DFT results

Calculations on LaPtSbO6 (P312) (biaxially strained by -0.8% in the (0001) plane) with HSE12 yield a calculated direct band gap of 4.871 eV. Calculations on PtTeI2 (P21/m) with rVV10 yield an electron effective mass of 0.33 m₀. With rev-vdW-DF2, we obtain for KScTeSe (P1) a ΔEf of -1.47 eV per atom. Calculations on AgV2Ga4 (I4/mmm) with DFT-HSE06 yield a V/N of 15.6 Å³/atom. Calculations on In2GaAs2Sb (P-3m1) (+1.12% shear deformation between [0001] and [1-100]) with r2SCAN+SOC yield a calculated band gap of 0.00 eV. Calculations on Pb3HgTe4 (P4/mmm) with r2SCAN+rVV10 yield a near-Fermi-level density of states (DOS, window half-width ≈ 0.2 eV) of 0.361 states/eV per atom. With DD-PBE0, we obtain for K2SrSnS4 (I-42m) (biaxially strained by -1.5% in the (001) plane) a calculated direct band gap of 4.097 eV. Calculations on Li2GaScO4 (I-4) with DFT-HSE06 (remark: without LO-TO splitting) yield a maximum zone-center phonon frequency (no LO-TO splitting) of 695 cm^-1. With DFT-PBEsol, we obtain for Ag2CdGeSe2Te2 (C2) a ΔEf of -0.18 eV per atom. Calculations on C54-titanium disilicide (biaxially strained by -3.6% in the (001) plane) with DFT-HSE06 (remark: without LO-TO splitting) yield a maximum zone-center phonon frequency (no LO-TO splitting) of 455 cm^-1. With PET-OMat-S (machine-learned potential), we obtain for HfGa2Al (I4/mmm) a ΔEf of -0.34 eV per atom. With DFT-PBEsol, we obtain for Pd5Sn (C2/m) a lowest zone-center optical phonon frequency (negative if imaginary) of 85.23 cm^-1. With DFT-r2SCAN, we obtain for AgPSe (Pnma) a ΔEf of -0.08 eV per atom. With r2SCAN+D3(BJ)-ATM, we obtain for Al5C3N (P63mc) (+3% biaxial strain in the (10-10) plane, other dimensions held) a calculated direct band gap of 1.953 eV. Calculations on BaLaZn2Ga2 (P-3m1) with DFT-r2SCAN yield a density of 5.892 g/cc, an average nearest-neighbor distance ⟨dNN⟩ of 2.923 Å, an a-axis length of 4.657 Å, a c of 8.201 Å and an average nearest-neighbor distance at the 3-coordinate Ga site of 2.689 Å. Calculations on LaAuGe (P-6m2) with DFT (LDA) yield a near-Fermi-level density of states (DOS, window half-width ≈ 0.2 eV) of 0.698 states/eV per atom and a ⟨vF⟩ of 2.967 10⁵ m/s.